Computed values

Calculations on PtAlGe (F-43m) with DFT (PBEsol) yield an E_f of -0.7 eV per atom. Calculations on the (110) surface of Sc3GaC (Pm-3m) with r2SCAN meta-GGA yield a WF of 2.4 eV. Calculations on tetragonal Li2Ti3Pt2AuIn3(102) (I-4m2) with r2SCAN meta-GGA (remark: may be polar) yield a γ_surf of 1.6 J/m2. With r2SCAN meta-GGA, we obtain for WC-type NbN(10-10) a γ_surf of 2.9 J/m2. With r2SCAN meta-GGA, we obtain for trigonal Li2CaO2 (P-3m1) a compression modulus of 99 GPa. With r2SCAN meta-GGA, we obtain for orthorhombic Mg2ZnO3 (Immm) a modulus of elasticity in shear of 111 GPa and a Young's modulus of 274 GPa. With r2SCAN+rVV10, we obtain for Mg2SnS2Cl4 (P-3m1) a compression modulus of 27 GPa. With r2SCAN+rVV10, we obtain for rhombohedral LiTaN2 (R-3m) a cell volume per atom of 10 A^3/atom. Calculations on MgInAlS4 (I-4) with r2SCAN meta-GGA yield a calculated min. direct gap of 3.16 eV. Calculations on Pt2TiO6 (P-31m) with r2SCAN, at 300 K with vibrations yield a r2SCAN volume at 300 K including vibrational effects of 10.64 A^3/atom. Calculations on Be2Ge3O8 (Pmn21) with r2SCAN meta-GGA yield a modulus of elasticity in shear of 133 GPa and a Young's modulus of 332 GPa. With r2SCAN meta-GGA, we obtain for trigonal ordered Zr0.25Ti0.75Ta4N6(2-1-11) (P312) a γ_surf of 2.5 J/m2. With r2SCAN+rVV10, we obtain for monoclinic K2CuHgSiAs3(10-1) (Pm) (remark: may be polar) a γ_surf of 0.4 J/m2. With r2SCAN meta-GGA, we obtain for rhombohedral MgSi4C4 (R-3m) an E_f of -0.2 eV per atom. With DFT (PBEsol), we obtain for the (021) surface of TiTaB2 (Pmc21) a γ_surf of 3.5 J/m2. Calculations on rhombohedral Ba3Ir2O9(01-12) (R3m) with r2SCAN meta-GGA (remark: may be polar) yield a γ_surf of 0.7 J/m2.